DFT results

| formula | space group | theory | result |
|---|---|---|---|
| orthorhombic MgBe4O5 | Cmc21 | r2SCAN | density 3.05 g/cm³; energy above competing phases 62 meV/atom; cohesive energy 6.03 eV/atom |
| rhombohedral ZrGeF6 | R-3 | r2SCAN | density 3.38 g/cm³; cohesive energy 5.09 eV/atom |
| ZrTiB4 | P6/mmm | r2SCAN | density 5.37 g/cm³; energy above competing phases 19 meV/atom; cohesive energy 6.93 eV/atom; states at Fermi level 0.12 per eV per atom |
| trigonal LiNiRuF6 | P312 | HSE06 | computed least direct gap 2.78 eV |
| monoclinic V2O3(OH)2 | C2/m | r2SCAN+U+rVV10 | volume 9 Å³ per atom |
| monoclinic Mg2AlF7 | Cm | HSE06 | net moment 0.0 μB per atom |
| tetragonal CaNi2Al2 | I4/mmm | r2SCAN | density 4.10 g/cm³; energy above competing phases 188 meV/atom; cohesive energy 4.07 eV/atom; states at Fermi level 0.62 per eV per atom |
| orthorhombic Be2MnI6 | Ibam | HSE06 | band gap by HSE06 4.10 eV |